Computed values

a-InGaZnO4 (6.9 OH/nm²), band of the bend of OH bonded to Ga (the higher in wavenumber of 2 such; one mode per cell) at the reacting site after the step O-GaMe2* + H2O → O-GaMe(OH)* + CH4 (earlier: GaMe3 binds at O-H and loses Me as CH4), A_cell = 1.2 nm² by GGA-PBEsol (remark: not checked against measurements; one small patch, and a learned potential made the glass; the product may have lower forms) => per-cell infrared absorption intensity for light polarized normal to the surface 0.0 km/mol